DFT results

At the full matrix elements in PBEsol, on HSE06's bands level, chalcopyrite AgGaS2 shows an electron mobility μe (full matrix elements) of 500 cm2/V·s.
According to r²SCAN, Mn4RuGa5 (No. 83) has a computed VBM–CBM gap of 0.00 eV.
At the r²SCAN level, Tb2Pt3Al5 (No. 36) (remark: 4f moments left out) shows a net spin moment of 0.00 μ_B/atom.
According to r²SCAN, Lu5Pb3 (P63/mcm) has a bulk modulus B of 69 GPa.
According to HSE, RuSe2 (Pa-3) has a computed Eg (direct) of 1.41 eV.
According to a calculation of effective masses (r2SCAN on HSE06's structure, without spin-orbit coupling), InAlSb2 (No. 115) has a splitting between the top two valence bands at the VBM of 0.00 eV.
According to r²SCAN, Al8SbP7 (No. 216) has a maximum directional lattice thermal conductivity at room temperature from the Boltzmann transport equation with r2SCAN of 43.84 W m-1 K-1.
According to r2SCAN0, Li2TiF6 (P42/mnm) has a computed VBM–CBM gap of 8.14 eV.